DFT results

The initial uptake of bis(ethylcyclopentadienyl)ruthenium after the inhibitor 1,2,4-triazole (100 Pa; a full layer wherever it stays) on bare Ru(0001) versus methylated amorphous SiO2 (a model of SiOCH), with 2.8 Si-CH3 and 1.4 OH per nm² (precursor at 10 Pa) was studied in transition-state theory on rev-vdW-DF2//r2SCAN+rVV10 (no better than guessing on published processes) (remark: this method missed its lab check on sticking probabilities; first steps on ideal surfaces, not a film's selectivity; one patch of a glass that a learned potential made; the limits are for a further step that takes 1 s or no time; the slab may have a lower form; this approach missed its lab check on selectivity; uptake on Ru(0001) is rough; uptake on SiOCH may be too high), where its lower bound on log10 of the ratio of uptake rates, Ru(0001) to SiOCH, at 150 °C equals 11.8 and its upper limit of log10 of the uptake rate on Ru(0001) over that on SiOCH at 150 °C equals 14.8.